{"formula": "CuIn12Nb8Ni3", "sg": "R-3m", "xc": "r2SCAN meta-GGA", "density [g/cm³]": 8.929, "mean distance to the nearest neighbour [Å]": 2.667, "lattice constant a [Å]": 11.17, "lattice constant c [Å]": 12.19, "mean distance from the In site to its first shell of neighbours [Å]": 2.858}
{"formula": "TiV2Mn", "sg": "Fm-3m", "xc": "r2SCAN meta-GGA", "remark": "doubtful: a missing or small moment may come from starting with too little spin, or none", "density [g/cm³]": 6.531, "mean distance to the nearest neighbour [Å]": 2.566, "lattice constant a [Å]": 5.927, "mean distance from the Mn site to its 8 nearest neighbours [Å]": 2.566}
{"formula": "HfMnRhNi", "sg": "F-43m", "xc": "r2SCAN meta-GGA", "density [g/cm³]": 10.92, "mean distance to the nearest neighbour [Å]": 2.692, "lattice constant a [Å]": 6.216, "mean distance from the Ni site to its 8 nearest neighbours [Å]": 2.692}
{"formula": "V5RhZn2", "sg": "P-4m2", "xc": "r2SCAN meta-GGA", "density [g/cm³]": 7.649, "mean distance to the nearest neighbour [Å]": 2.422, "lattice constant a [Å]": 4.696, "lattice constant c [Å]": 4.808, "mean distance from the Zn site to its 12 nearest neighbours [Å]": 2.646}